DFT results

zinc-blende CdS, (110) face, film 12.5 angstroms in thickness by Stillinger-Weber (force field) => surface energy σ 0.9 J m-2